Calculated properties

At the ωB97X-D3(BJ) level, the gas-phase formation of Si(OCH2CH3)(OCH3)3 and CH3OH from Si(OCH3)4 and CH3CH2OH by protonolysis shows a new Si–O bond length in the first product of 1.63 angstrom, a Mayer bond order of the new Si-O bond in the first product of 1.22, a first product's Hirshfeld charge on silicon of 0.55 e, a H–O internuclear separation for the new bond in the second-listed product of 0.96 angstrom and a Mayer bond order between the newly bonded H and O atoms in the second product of 0.98.
According to B3LYP-D4/C-PCM, the first transition state in the aqueous cleavage of the Si-O bond of Si(CH3)(OH)2-OSiH3 (a cluster model of a low-k organosilicate) by F⁻ (1 further explicit water, etchant at 1 mol/L, associative path; at this point: Si-F forms) has a Si-O bond distance (bond to the leaving group) of 1.691 angstrom, an imag. freq. (abs. value) of 145 cm⁻¹, an internuclear distance of the nascent Si–F bond of 2.209 angstrom and a ∠(incoming group···central atom–leaving group) of 174 degrees.
According to B3LYP-D4/C-PCM, the second transition state in the aqueous cleavage of the Si-O bond of Si(OH)2F-OSiH3 (a cluster model of SiO2) by water (1 further explicit water, in pure water, associative path; at this point: 2 H transfers) has a Si-O bond distance (bond to the leaving group) of 1.759 angstrom and an imag. freq. (abs. value) of 191 cm⁻¹.
According to B3LYP-D4/C-PCM, the second transition state in the aqueous cleavage of the Si-O bond of Si(NH2)2(OH)-OSiH3 (a cluster model of silicon oxynitride) by HF with H3PO4 (3 further explicit waters, etchant at 1 mol/L, its parts already together, associative path; at this point: H transfer) has a Si-O bond distance (bond to the leaving group) of 1.653 angstrom and an imag. freq. (abs. value) of 474 cm⁻¹.